DFT results

At the r2SCAN+U level, CrSb3(PO4)6 in No. 146 (remark: the magnetic order is undecided) shows a highest magnetic moment on any atom of 2.43 μ_B, a magnetic polarization J of 0.08 T and an E(lowest non-FM order) − E(FM) of 0.0 meV per magnetic atom.